Calculated properties

1. polar o-ZrO₂ co-doped with cation-site La (6.25%) and anion-site Cl (3.12%), fully relaxed, one Zr₃₀La₂O₆₂Cl₂ SQS, uniform switching through the tetragonal P4_2/nmc structure: r2SCAN (remark: the same calculation in r2SCAN+rVV10 missed its lab check; real films switch at far lower fields) intrinsic coercive field from the maximum slope of the switching path, forward 11.3 MV/cm, intrinsic Ec from the steepest slope of the path (backward) 13.9 MV/cm
2. wurtzite AlN co-doped with Zn (8.33% of cation sites) and Hf (8.33% of cation sites), ε = 0% (biaxial), (0001) film, Al₄₀Zn₄Hf₄N₄₈ SQS supercell, collective wurtzite-to-wurtzite inversion via the layered-hexagonal geometry: r2SCAN+rVV10 (remark: this method missed its lab check; real films switch at far lower fields) intrinsic coercive field from the maximum slope of the switching path, forward 31.1 MV/cm, intrinsic Ec from the steepest slope of the path (backward) 31.1 MV/cm
3. polar orthorhombic (Pca21) HfO₂ with Sc on 6.25% of the cation sites and compensating vacancies on 1.56% of the O sites, (001) layer under equibiaxial strain of -1%, one Hf₃₀Sc₂O₆₃ special quasi-random cell, domain-wall-free switching with interchange of spacer and polar sublayers: r2SCAN+rVV10 (remark: this method missed its lab check; real films switch at far lower fields) intrinsic coercive field from the maximum slope of the switching path, forward 15.9 MV/cm, intrinsic Ec from the steepest slope of the path (backward) 14.8 MV/cm
4. polar orthorhombic ZrO₂ (space group Pca2_1) with 6.25% of the cations replaced by Al and 6.25% by Ta, (001) epitaxial film, biaxial strain of -2%, alloy modelled by one Zr₂₈Al₂Ta₂O₆₄ SQS, spatially uniform switching by oxygen transit through the metal planes, via Pbcm: PBEsol (remark: the same calculation in r2SCAN+rVV10 missed its lab check; real films switch at far lower fields) intrinsic coercive field from the maximum slope of the switching path, forward 12.6 MV/cm, intrinsic Ec from the steepest slope of the path (backward) 12.1 MV/cm
5. polar orthorhombic (Pca21) Hf₀.₅Zr₀.₅O₂ with Y on 12.5% of the cation sites and compensating vacancies on 3.12% of the O sites, (001) epitaxial film, biaxial strain of 0%, alloy modelled by one Hf₁₄Zr₁₄Y₄O₆₂ SQS, spatially uniform switching by oxygen transit through the metal planes, via Pbcm: PBEsol (remark: the same calculation in r2SCAN+rVV10 missed its lab check; real films switch at far lower fields) intrinsic coercive field from the maximum slope of the switching path, forward 20.9 MV/cm, intrinsic Ec from the steepest slope of the path (backward) 28.6 MV/cm
6. polar orthorhombic ZrO₂ (space group Pca2_1) with 6.25% of the cations replaced by Sr and 6.25% by W, all stresses relaxed to zero, one SQS model Zr₂₈Sr₂W₂O₆₄, homogeneous (not domain-wall) switching with polar and spacer layers swapped: r2SCAN+rVV10 (remark: this method missed its lab check; real films switch at far lower fields) intrinsic coercive field from the maximum slope of the switching path, forward 5.5 MV/cm, intrinsic Ec from the steepest slope of the path (backward) 7.7 MV/cm
7. polar orthorhombic (Pca21) HfO₂ with Ho on 6.25% of the cation sites and compensating vacancies on 1.56% of the O sites, stress-free, single Hf₃₀Ho₂O₆₃ special quasirandom structure, collective polarization reversal through the Pbcm intermediate with oxygen crossing the cation planes: r2SCAN (remark: the same calculation in r2SCAN+rVV10 missed its lab check; real films switch at far lower fields) intrinsic coercive field from the maximum slope of the switching path, forward 19.4 MV/cm, intrinsic Ec from the steepest slope of the path (backward) 19.1 MV/cm
8. Y–Ti co-doped polar o-phase HfO₂ (Pca2_1) with Y on 12.5% and Ti on 6.25% of cation sites, compensated by vacancies on 3.12% of O sites, stress-free, single Hf₂₆Y₄Ti₂O₆₂ special quasirandom structure, collective polarization reversal through the Pbcm intermediate with oxygen crossing the cation planes: r2SCAN+rVV10 (remark: this method missed its lab check; the polar phase is strongly distorted; real films switch at far lower fields) intrinsic coercive field from the maximum slope of the switching path, forward 16.7 MV/cm, intrinsic Ec from the steepest slope of the path (backward) 26.7 MV/cm